DFT results

Calculations on CH2C(CH2)O on the (111) surface of copper with optB88-vdW//rev-vdW-DF2 (remark: the same calculation in rev-vdW-DF2 missed its lab check) yield a ΔEf (vs. CH4(g), H2O(g), H2(g)) of 3.54 eV.
Calculations on CCHCH2CCCH2CH2CHO on the (0001) surface of ruthenium with r2SCAN+rVV10//rev-vdW-DF2 (remark: the same calculation in rev-vdW-DF2 missed its lab check) yield a ΔEf (vs. CH4(g), H2O(g), H2(g)) of 7.13 eV.
Calculations on CH3N(CH)N on the (111) surface of platinum with rev-vdW-DF2 (remark: this method missed its lab check) yield a ΔEf (vs. CH4(g), NH3(g), H2(g)) of 3.64 eV.
With RPBE//rev-vdW-DF2, we obtain for TiF on the Si-terminated (021) facet of TiSi2 in the C49 structure (axis convention a < c < b) (remark: the same calculation in rev-vdW-DF2 missed its lab check) a ΔEf (vs. Ti(s), HF(g), H2(g)) of -2.55 eV.
With rev-vdW-DF2, we obtain for WO adsorbed on W(110) (remark: this method missed its lab check) a ΔEf (vs. W(s), H2O(g), H2(g)) of -0.03 eV.
Calculations on Mo(cyclo[CCHCHCHCH]) adsorbed at the (111) face of Mo with RPBE//rev-vdW-DF2 (remark: the same calculation in rev-vdW-DF2 missed its lab check) yield a ΔEf (vs. Mo(s), CH4(g), H2(g)) of 5.77 eV.
Calculations on O-site Cl in amorphous In-Ga mixed oxide ([In]:[Ga] = 1:2) (at an O site originally bonded to Ga at 1.79 Å, Ga at 1.83 Å, Fermi level at the conduction band minimum, against ½Cl2 and ½O2) with HSE (remark: a learned potential made the glass; not checked against measurements; one site in one model) yield a defect formation energy E^f[X^q] for q = +1 of 2.72 eV and a defect formation energy E^f[X^q] for q = -1 of 3.01 eV.
Calculations on N on O's site in amorphous In-Ga-Zn oxide (In:Ga:Zn = 10:1:1) (mean over sites, Fermi level at the conduction band minimum, against ½N2 and ½O2) with HISS (remark: a learned potential made the glass; not checked against measurements, and a related check on crystals missed; a single hole may be bound too weakly) yield a defect formation energy E^f[X^q] for q = 0 of 4.74 eV.
With HSE, we obtain for an interstitial O2 molecule in amorphous In-Ga-Zn oxide (In:Ga:Zn = 2:1:2) (at a site beside a void where it rests at charge 0 as a triplet O2 molecule, with O bonded to Zn at 2.45 Å, and O bonded to no metal, Fermi level at the conduction band minimum, against O2 gas) (remark: a learned potential made the glass; not checked against measurements, and a related check on crystals missed; without dispersion; one site in one model) a defect formation energy E^f[X^q] for q = -1 of 0.92 eV and a defect formation energy E^f[X^q] for q = -2 of 0.67 eV.
Calculations on CHNC/ScSi(010) (Sc/Si-terminated, axis convention c < a < b) with optB88-vdW//rev-vdW-DF2 (remark: the same calculation in rev-vdW-DF2 missed its lab check; the program warned about an electronic state) yield a ΔEf (vs. CH4(g), NH3(g), H2(g)) of 3.42 eV.
Calculations on CH(ads) on (Co,Si)-terminated CoSi(100) (Si precoverage = 13.7 atoms/nm²) (1.17 nm² surface supercell) with r2SCAN+rVV10//rev-vdW-DF2 (remark: the same calculation in rev-vdW-DF2 missed its lab check on clean surfaces; the slab's lower magnetic state isn't used) yield a formation energy (reference species: CH4(g), H2(g)) of 1.03 eV and a ΔΔE_ads vs. clean surface (positive = weaker binding) of -0.21 eV.
Calculations on an H-occupied O vacancy in amorphous In-Zn oxide with In:Zn = 1:2 (site-averaged, EF at the CBM, relative to ½O2 and ½H2) with r²SCAN (remark: a learned potential made the glass; not checked against measurements) yield a defect formation energy E^f[X^q] for q = +1 of 2.54 eV.